hexagonal InNb<sub>4</sub>C<sub>2</sub>P (No. 187) was studied in HSEsol, where its density of states within about 0.2 eV of the Fermi level equals 0.369 states/eV per atom.
Pd substituting for Cu in BeCu2SiTe4 (I-42m) (1 in 8) was studied in PET-OMat-S+D3(BJ) (machine-learned potential), where its substitution energy equals 0.1 eV.
Within r2SCAN meta-GGA, monoclinic Bi<sub>3</sub>Sb<sub>2</sub>Se (No. 12) is found to have a volume of 31 Å³ per atom.
trigonal Sc<sub>2</sub>Au<sub>3</sub>In intermetallic (No. 164) was studied in r2SCAN+SOC, where its density of states within about 0.4 eV of the Fermi level equals 0.477 states/eV per atom.
Within DFT (PBEsol), v<sub>V</sub><sup>×</sup> in cubic VRh<sub>7</sub> intermetallic (No. 225) (32-atom cell) is found to have a density of states within about 0.4 eV of the Fermi level of 1.071 states/eV per atom.
Within HSE06 hybrid DFT, monoclinic InGa<sub>4</sub>Al<sub>3</sub>N<sub>8</sub> (indium gallium aluminum nitride) (No. 8) is found to have a lattice constant a of 11.74 Å, a lattice constant b of 3.192 Å and a lattice constant c of 11.09 Å.
The (100) surface of YPd3Au4 (Immm) (9.9 Å film) was studied in r2SCAN+SOC, where its calculated band gap equals 0.0 eV.
Within MACE-MPA-0 (machine-learned potential), monoclinic CaLaO<sub>4</sub> (calcium lanthanum oxide) (No. 8) is found to have a volume of 16 Å³ per atom.
Within r2SCAN meta-GGA, Si<sub>Al</sub> in rhombohedral BaCuZnAl intermetallic (No. 160) (1 in 8) is found to have a substitution energy of 0.0 eV.
V<sub>Pd</sub><sup>×</sup> (next to 3 Ag, 3 Cu and 6 Pd) in trigonal Pd<sub>3</sub>AgCu<sub>2</sub> intermetallic (No. 164) (54-atom cell) was studied in DFT (PBEsol), where its density of states within about 0.4 eV of the Fermi level equals 0.568 states/eV per atom.
orthorhombic ZrNb<sub>2</sub>Co<sub>4</sub>Ge<sub>4</sub> (zirconium niobium cobalt germanide) (No. 71) was studied in r2SCAN meta-GGA, where its density of states within about 0.4 eV of the Fermi level equals 0.627 states/eV per atom and its energy of mixing from Nb3Co4Ge4 and Zr3Co4Ge4 in the Immm structure equals -16.81 meV/atom.
Within PBEsol+DMFT, Zr<sub>Ti</sub> (site 1 of 2) in rhombohedral Ti<sub>4</sub>MoC<sub>5</sub> (titanium molybdenum carbide) (No. 166) (25% Zr) is found to have a largest lasting moment of a d shell in the paramagnet of 0.091 μB and a largest instantaneous moment of a d shell of 1.729 μB.